Calculations on Ca2ZrPbO6 (calcium zirconium lead oxide) (space group C2/m, no. 12) with DFT (r2SCAN) yield a volume of 13.6 A^3/atom.

With DFT (r2SCAN), we obtain for the Pd-Ag-Zn-Hg compound Pd4Ag2ZnHg (space group Pmma, no. 51) (2/2 superlattice) a volume of 15.9 A^3/atom.